Calculated properties

crystal, symmetry, system, theory, remark, result
vanadium(III) chloride (VCl3), R-3, -, LDA, not the ground state, maximum atom-resolved spin moment 1.702 μ_B
ordered CdS0.5Se0.5, P4/mmm, at 6 GPa, PBEsol, -, density of states within about 0.2 eV of the Fermi energy 0.116 states/eV per atom